DFT results

At the r²SCAN+rVV10 level, Ta on Ge's site in Ge4SeS3 in P-1 (an ordered alloy, on the 2i site with 3 S neighbours at a mean 2.44 Å) shows a d_min(Ta–S), q = -2 of 2.46 Å and a displacement of Ta from the lattice site in charge state -2 of 0.86 Å.
At the DD-RSH-CAM level, Ta on Ge's site in Ge4Se3S in P-1 (an ordered alloy, on the 2i site with 1 S + 2 Se neighbours at a mean 2.53 Å) shows a d_min(Ta–S), q = +3 of 2.21 Å, a displacement of Ta from the lattice site in charge state +3 of 0.50 Å, a d_min(Ta–S), q = +2 of 2.37 Å, a displacement of Ta from the lattice site in charge state +2 of 0.47 Å, a d_min(Ta–S), q = +1 of 2.47 Å and a displacement of Ta from the lattice site in charge state +1 of 0.55 Å.